Computed values

| crystal | space group | system | functional | remark | result |
|---|---|---|---|---|---|
| m-hafnium oxide | - | Fe interstitial defect, charge +3, spin 3/2, about Ci symmetry, nucleus: O with 1 Fe at 1.84 Å and 3 Hf at 2.17 to 2.23 Å, 1.84 Å from the atom with the most spin, mean of 2 alike | r2SCAN on HSE06 geometries | in a test radical the isotropic part was over 25% off the all-electron value | ¹⁷O Fermi contact term -2.78 MHz; electron–nuclear dipolar coupling constant T for ¹⁷O (A∥ = A_iso + 2T) 2.50 MHz |
| alpha-quartz SiO2 | P3221 | B on Si's site next to interstitial H, charge -1, spin 1/2, about C1 symmetry, nucleus: O with 2 Si at 1.60 to 1.63 Å, 2.35 Å from the atom with the most spin | PBEsol on HSE06 geometries | this charge is never the stable one | ¹⁷O Fermi contact term -29.2 MHz; electron–nuclear dipolar coupling constant T for ¹⁷O (A∥ = A_iso + 2T) -4.21 MHz; ¹⁷O quadrupolar coupling constant C_Q -5.40 MHz; N↑ − N↓ in the atom's Voronoi cell 0.027 electrons |